Computed values

HgCd2Te2Se (#36); AMSET (on HSE06's bands); mobility of electrons in the photodiode: 678.4 cm²/(V s); mobility of holes in the photodiode: 27.3 cm²/(V s)
Mg3(BO3)2 (#58); AMSET (on r²SCAN's bands); mobility of electrons in the photodiode: 98.6 cm²/(V s); mobility of holes in the photodiode: 5.1 cm²/(V s)
Ag2BeSiSe4 (#82); AMSET (on HSE06's bands); mobility of electrons in the photodiode: 304.6 cm²/(V s); mobility of holes in the photodiode: 31.4 cm²/(V s)
SrCuScTe3 (Cmcm); AMSET (on r²SCAN's bands); mobility of electrons in the photodiode: 24.8 cm²/(V s); mobility of holes in the photodiode: 69.6 cm²/(V s)
SiSe2 (#14); AMSET (on r²SCAN's bands); mobility of electrons in the photodiode: 51.5 cm²/(V s); mobility of holes in the photodiode: 11.0 cm²/(V s)
B6O (#166); AMSET (on r²SCAN's bands); mobility of electrons in the photodiode: 8582.6 cm²/(V s); mobility of holes in the photodiode: 3496.4 cm²/(V s)
SrSCl (Immm), wavelength: 355, thickness: 2000, diameter: 50, bias: 3, gap: HSE06, bands: semilocal, electron mobility: 2.5, hole mobility: 2.5, permittivity: 9; a device simulation on DFT inputs (remark: with an input set by hand); mobility of electrons in the photodiode: 2.5 cm²/(V s); mobility of holes in the photodiode: 2.5 cm²/(V s)
BiS2 (#12); AMSET (on HSE06's bands); mobility of electrons in the photodiode: 64.2 cm²/(V s); mobility of holes in the photodiode: 69.0 cm²/(V s)
InSbS3 (Pnma); AMSET (on r²SCAN's bands); mobility of electrons in the photodiode: 33.5 cm²/(V s); mobility of holes in the photodiode: 6.8 cm²/(V s)
X2-Y2SiO5; AMSET (on r²SCAN's bands); mobility of electrons in the photodiode: 32.6 cm²/(V s); mobility of holes in the photodiode: 2.8 cm²/(V s)
Ag2HgO2 (P43212); AMSET (on r²SCAN's bands); mobility of electrons in the photodiode: 43.1 cm²/(V s); mobility of holes in the photodiode: 13.0 cm²/(V s)
wollastonite (CaSiO3) (#2); AMSET (on r²SCAN's bands); mobility of electrons in the photodiode: 43.1 cm²/(V s); mobility of holes in the photodiode: 1.1 cm²/(V s)
Cu2CdO4 (#88); AMSET (on r²SCAN+U's bands); mobility of electrons in the photodiode: 21.8 cm²/(V s); mobility of holes in the photodiode: 7.0 cm²/(V s)
Sr2Ca(BO3)2 (C2/m); AMSET (on r²SCAN's bands); mobility of electrons in the photodiode: 17.5 cm²/(V s); mobility of holes in the photodiode: 3.4 cm²/(V s)
Sr2CeO4 (Pbam); AMSET (on r²SCAN's bands); mobility of electrons in the photodiode: 1.0 cm²/(V s); mobility of holes in the photodiode: 2.8 cm²/(V s)
ordered CdTe0.75Se0.25 (#25); AMSET (on r²SCAN's bands); mobility of electrons in the photodiode: 630.0 cm²/(V s); mobility of holes in the photodiode: 47.0 cm²/(V s)
quartz-type BAsO4; AMSET (on r²SCAN's bands); mobility of electrons in the photodiode: 85.1 cm²/(V s); mobility of holes in the photodiode: 7.1 cm²/(V s)
KLiS (#129); AMSET (on HSE06's bands); mobility of electrons in the photodiode: 41.0 cm²/(V s); mobility of holes in the photodiode: 4.8 cm²/(V s)
CsHg2Br4 (#1); AMSET (on r²SCAN's bands); mobility of electrons in the photodiode: 5.4 cm²/(V s); mobility of holes in the photodiode: 0.6 cm²/(V s)
K2Cd3Te4 (#62); AMSET (on r²SCAN's bands); mobility of electrons in the photodiode: 94.1 cm²/(V s); mobility of holes in the photodiode: 6.9 cm²/(V s)
Tl2ZnSnTe4 (#121); AMSET (on r²SCAN's bands); mobility of electrons in the photodiode: 99.8 cm²/(V s); mobility of holes in the photodiode: 28.0 cm²/(V s)
stannite CuZn2InSe4; AMSET (on HSE06's bands); mobility of electrons in the photodiode: 679.1 cm²/(V s); mobility of holes in the photodiode: 50.6 cm²/(V s)
Ag5SbS4 (#9), wavelength: 355, thickness: 2000, diameter: 50, bias: 3, gap: HSE06, bands: semilocal; AMSET (on r²SCAN's bands); mobility of electrons in the photodiode: 32.0 cm²/(V s); mobility of holes in the photodiode: 8.3 cm²/(V s)
MgZrN2 (#141); AMSET (on r²SCAN's bands); mobility of electrons in the photodiode: 459.8 cm²/(V s); mobility of holes in the photodiode: 134.1 cm²/(V s)
HfSi2O6 (#15), wavelength: 248, thickness: 2000, diameter: 80, bias: 5, gap: HSE06, bands: semilocal, hole mobility: 29; AMSET (on r²SCAN's bands) (remark: with an input set by hand); mobility of electrons in the photodiode: 2.4 cm²/(V s)
K4Au6S5 (P-62c); AMSET (on HSE06's bands); mobility of electrons in the photodiode: 52.3 cm²/(V s); mobility of holes in the photodiode: 1.6 cm²/(V s)
ordered Mg0.5Hg0.5O (#166); AMSET (on r²SCAN's bands); mobility of electrons in the photodiode: 128.0 cm²/(V s); mobility of holes in the photodiode: 20.2 cm²/(V s)
Bi3O2S3 (C2/m), wavelength: 980, thickness: 1500, diameter: 20, bias: 2, gap: HSE06, bands: hse06; AMSET (on HSE06's bands); mobility of electrons in the photodiode: 121.3 cm²/(V s); mobility of holes in the photodiode: 12.9 cm²/(V s)
Ag2ZnSiO4 (#7), wavelength: 450, thickness: 600, diameter: 10, bias: 0.5, gap: HSE06, bands: semilocal; AMSET (on r²SCAN's bands); mobility of electrons in the photodiode: 50.6 cm²/(V s); mobility of holes in the photodiode: 1.1 cm²/(V s)
CaAl2Se4 (#66); AMSET (on r²SCAN's bands); mobility of electrons in the photodiode: 34.1 cm²/(V s); mobility of holes in the photodiode: 14.9 cm²/(V s)
Ca2HfO4 (#61), wavelength: 165, thickness: 2000, diameter: 50, bias: 3, gap: HSE06, bands: semilocal; AMSET (on r²SCAN's bands); mobility of electrons in the photodiode: 25.0 cm²/(V s); mobility of holes in the photodiode: 2.5 cm²/(V s)
SrSn3Se4 (#6); AMSET (on HSE06's bands); mobility of electrons in the photodiode: 106.4 cm²/(V s); mobility of holes in the photodiode: 88.1 cm²/(V s)